Simulation summary

crystal & symmetry & case & method & remark & result & measured \\
\hline
Al5AsSb4 & Imm2 & neutral O interstitial, 50-atom cell & r²SCAN & - & maximum displacement of a host atom from its unrelaxed position 0.685 angstrom & - \\
Ta$_{2}$O$_{5}$ & C2/m, No. 12 & - & OFR2 & doubtful: it relaxed to a cell whose proportions differ from the given one's by over 8% & enthalpy of formation -2.75 eV per atom & Ta2O5 (β): formation enthalpy -489 kcal/mol (powder, 298.15 K, combustion bomb calorimetry) \\
Sr$_{2}$PdAuIn$_{4}$ & Amm2, No. 38 & (010) surface, slab thickness = 6.8 Å & r2SCAN+SOC & - & electronic DOS in a window of about ±0.2 eV centered on the Fermi energy 0.543 states/eV per atom & - \\
SnTe & P6$_{3}$/mmc, No. 194 & (11$\bar{2}$0) surface, slab thickness = 10.8 Å & r²SCAN & - & surface energy σ 0.31 J/m2 & - \\